Computed values

* Pb₄HgSSe₄ (R3m): r²SCAN electron effective mass m* 0.15 m_0
* Cs₂Ca₂SbBi (P4mm): PBEsol+D3(BJ) electron effective mass m* 0.20 m_0
* strontium zincate (P3₁21): PBEsol electron effective mass m* 0.36 m_0
* SrCaNBr (P-3m1): r²SCAN+rVV10+SOC electron effective mass m* 0.74 m_0
* Sr₂SCl₂ (P-3m1): r²SCAN+D3(BJ) electron effective mass m* 0.57 m_0
* SnHfO3 (R3m): PBEsol electron effective mass m* 0.38 m_0
* Cs₂KIn₂I₅ (C2/m): r²SCAN electron effective mass m* 0.87 m_0
* MgHgO2 (P63/mmc): r²SCAN electron effective mass m* 0.47 m_0
* SrGe₂BrCl₅ (Cm): LDA electron effective mass m* 0.72 m_0
* Mg₄Bi₂O (I4/mmm): r²SCAN (remark: doubtful: the gap is so narrow that the bands may be inverted) electron effective mass m* 0.23 m_0
* Ag₂HgSnS₂Te₂ (Fmm2): HISS+SOC electron effective mass m* 0.12 m_0
* BaMg₂S₃ (P-3m1): PBEsol electron effective mass m* 0.47 m_0
* Ag₂GaBO₄ (I-4): LDA electron effective mass m* 0.30 m_0
* Rb₄LiH₅ (R-3m): r²SCAN-L (remark: doubtful) electron effective mass m* 0.51 m_0
* NaICl (P1): AM05 (remark: doubtful) electron effective mass m* 0.77 m_0
* AgZnVS₂O₂ (C2): PBEsol electron effective mass m* 1.13 m_0
* Pb₅ZnSe₂Te₄ (P3m1): r²SCAN electron effective mass m* 0.50 m_0
* Ge₄S₂SeTe (Cm): LDA (VWN) (remark: doubtful: the gap is so narrow that the bands may be inverted) electron effective mass m* 0.13 m_0
* Cd₃ZnTe₄ (Pmm2): r²SCAN electron effective mass m* 0.10 m_0
* BeMg₃Se₄ (I-42m): r²SCAN electron effective mass m* 0.21 m_0
* Y₂SH₄ (R-3m): r²SCAN electron effective mass m* 0.52 m_0
* CsKPdH₂ (R3m): N12 electron effective mass m* 0.80 m_0
* GaAl₂N₂P (P2₁): PBEsol (remark: doubtful) electron effective mass m* 0.41 m_0
* Cd5ZnS2Te4 (P3m1): HSE06 electron effective mass m* 0.13 m_0